Simulation summary

beta-Ga$_{2}$O$_{3}$, substitutional chlorine impurity at the oxygen site neighboring a substitutional lithium impurity at the gallium site, charge +1, spin 1, on the Ga site with 4 O at a mean 1.84 Å and the O site with 3 Ga at a mean 1.91 Å, about Cs symmetry, nucleus: Ga with 4 O at 1.82 to 1.89 Å, 1.89 Å from the atom with the most spin, mean of 2 alike by DD-PBE0 on HSE06 geometries → N↑ − N↓ in the atom's Voronoi cell -0.005 electrons
Zn$_{2}$SnO$_{4}$ (P$_{4122}$) with substitutional Ga_Zn on 3.12% of Zn sites, 7.7×10²⁰ /cm³, periodic array of neutral dopants, site beside 6 O, at the undoped r2SCAN lattice, a competing form, moved to the site beside 4 O, site symmetry 2 by r2SCAN meta-GGA (remark: not checked against measurements) → total-energy difference relative to the preferred form with 2 site symmetry 0.26 eV, mean nearest-neighbour distance of gallium 1.893 Å, d$_{min}$(Ga–NN) 1.878 Å, longest Ga nearest-neighbor bond length 1.908 Å, Ga off-center displacement 0.01 Å
amorphous ternary oxide containing indium and gallium in a mole ratio of 1 to 5, O atom (bonded to 3 Ga; 2.99 Å from the defect) at interstitial H (charge +1; as a hydroxyl; nearest metals Ga at 2.3 Å, Ga at 2.5 Å, In at 2.5 Å, Ga at 2.6 Å and Ga at 3.0 Å) by LAK on r2SCAN geometries (remark: such values missed their lab check; a learned potential made the glass) → oxygen-17 quadrupolar coupling C_Q 5.15 MHz
amorphous InGaZnO4 with 6.9 OH per nm², band of the C-C stretch of CH3 bonded to C (mixed with the wag of SiH2 bonded to N and O; the lower in wavenumber of 2 such; 2 modes per cell) at the reacting site before the step O-H* + O-SiH2(NEt2)* → (O)2SiH2* + HNEt2 (earlier: SiH2(NEt2)2 binds at O-H and loses NEt2 as HNEt2), 1.2 nm² cell by r2SCAN+rVV10 (remark: not checked against measurements; one small patch, and a learned potential made the glass) → absolute IR intensity A per cell (E-field perpendicular to the surface) 19 km/mol
O in a subsurface interstitial site below the Si-terminated (011) face of RhSi in the MnP structure, in the b < a < c setting, the most weakly bound of 8 O adatoms per cell (10.1 nm⁻²), in its most stable site 2.15 to 4.3 Å beneath the surface, the others remaining adsorbed by rev-vdW-DF2 (remark: the layer reconstructs the surface, and other reconstructions may be lower; a whole plane shifted sideways, so it may depend on the slab's size) → h_O above the clean-surface top atomic plane -3.93 Å, shortest d(O–Si) 1.70 Å, distance from O to its nearest O neighbor in the adlayer 5.29 Å, Bader net atomic charge Q(O) -1.54 e
amorphous indium gallium zinc oxide with an atomic ratio of In:Ga:Zn = 1:3:2, In atom (neighbours O at 2.05, 2.09, 2.13, 2.15 and 2.15 Å; nearest metal Ga at 2.92 Å), non-defective cell, melt-quench realization 8 by HSE06 ΔSCF on r2SCAN geometries (remark: not checked against measurements; a learned potential made the glass) → ΔE$_{B}$(In 3d) with respect to the pristine-film In average 0.18 eV
amorphous indium gallium zinc oxide with an atomic ratio of In:Ga:Zn = 1:4:1, Ga atom (bonded to 5 O at 1.88 to 2.12 Å), non-defective cell, melt-quench realization 4 by r2SCAN meta-GGA (remark: such values missed their lab check; a learned potential made the glass; the sign means little, as η is near 1) → quadrupole interaction constant C_Q of the ⁷¹Ga nucleus 10.0 MHz, asymmetry η$_{Q}$ of the quadrupole coupling tensor 1
the reaction cyclo[CCHCHCHCH]* + O* → cyclo[CCCHCHCH]* + OH* on Ir(100) by rev-vdW-DF2 → length of the breaking C-H bond in the transition state 1.51 Å, H···O distance in the TS geometry (bond making) 1.14 Å, imaginary frequency of the transition state (magnitude, rigid slab) 857 1/cm, net charge on the adsorbate at the saddle point (Bader partitioning) -0.89 e, zero-point energy correction to the forward activation energy -0.13 eV